Simulation summary

O vacancy with added H and F near the interface of SiO2 on the polar faces of 4H-SiC, 0.9 Å inside the amorphous SiO2 layer from interface 1, which it forms with the Si face ((0001)) of 4H-SiC | HISS (remark: one site in one model; shallow levels aren't counted; its depth differs with its charge) | stable charge with the Fermi level at the VBM of 4H-SiC: 2 e | stable charge with the Fermi level at the CBM of 4H-SiC: 0.00 e